r2SCAN gives Y2ScInN4 (space group Cmmm) a longest N bond length in the first coordination shell of 2.490 angstrom. r2SCAN predicts that ruthenium dinitride (RuN2) (space group No. 58) ([001] axis strained uniaxially by +4.5%) has a longest N bond length in the first coordination shell of 1.327 angstrom and an average Poisson strain of -0.822 %. HSE06 gives InAl2NAs2 (space group Imm2) (-0.75% biaxial strain in the (100) plane) a longest N bond length in the first coordination shell of 1.862 angstrom and a strain along the (100) plane normal of 0.504 %. r2SCAN predicts that CN (space group No. 58) ((010) plane strained biaxially by -0.5%) has a longest N bond length in the first coordination shell of 1.480 angstrom and a strain along the (010) plane normal of 0.278 %. r2SCAN gives B2NP (space group No. 31) a longest N bond length in the first coordination shell of 1.722 angstrom. r2SCAN predicts that ScGaAlN3 (space group No. 44) ((001) plane strained biaxially by -3%) has a longest N bond length in the first coordination shell of 2.190 angstrom and a strain along the (001) plane normal of 1.485 %. r2SCAN+D3(BJ) predicts that CF5NS2 (space group No. 2) (P = 1 GPa) has a longest N bond length in the first coordination shell of 1.218 angstrom and a relative volume variation of -7.806 %. r2SCAN+rVV10 gives mercuric cyanamide (HgCN2) (space group No. 14) ([001] axis strained uniaxially by +1.2%) a longest N bond length in the first coordination shell of 1.280 angstrom and an average Poisson strain of -0.273 %. HSE06 gives CaC2N2Se2 (space group C2/c) (+3.6% uniaxial strain along [010]) a longest N bond length in the first coordination shell of 1.171 angstrom. r2SCAN gives Ga4Al2N4SbP (space group Cm) (+3% biaxial strain in the (100) plane) a longest N bond length in the first coordination shell of 2.117 angstrom and a strain along the (100) plane normal of -1.402 %.